Simulation summary

Na3VO4 [I-42m, #121]; LDA (remark: without LO-TO splitting); highest zone-center phonon frequency: 840 cm-1
theta-CuGa2, (001) in-plane biaxial strain of +4.5%, no out-of-plane cell relaxation; r²SCAN (remark: without LO-TO splitting); highest zone-center phonon frequency: 215 cm-1
FeSi-type OsSi [P2_13, #198]; GGA-PBEsol (remark: without LO-TO splitting); highest zone-center phonon frequency: 479 cm-1
HgZnS2 [P3m1, #156], biaxially strained by -3.6% in the (0001) plane; LDA (remark: without LO-TO splitting); highest zone-center phonon frequency: 360 cm-1
CoAgCu2 [C2/m, #12]; MACE-MPA-0 (machine-learned potential) (remark: without LO-TO splitting); highest zone-center phonon frequency: 219 cm-1
Mg3ZnS4 [Pm-3m, #221], (001) in-plane biaxial strain of -2.25%, no out-of-plane cell relaxation; GGA-PBE (remark: without LO-TO splitting); highest zone-center phonon frequency: 349 cm-1
Hf4VN3 [P63/mmc]; PET-OMat-S (machine-learned potential) (remark: without LO-TO splitting); highest zone-center phonon frequency: 516 cm-1
PbBr2 [Cmce, #64], biaxially strained by +3% in the (001) plane; rev-vdW-DF2 (remark: without LO-TO splitting); highest zone-center phonon frequency: 134 cm-1